Computed values

Within PBE+D3(BJ), SnSiGeO$_6$ in P1 (remark: doubtful: it includes the strain energy of another functional's geometry) is found to have an energy of mixing ΔE$_{mix}$ (reference states: SnGe$_2$O$_6$ and SnSi$_2$O$_6$, both in space group C2) of 4.482 meV atom⁻¹.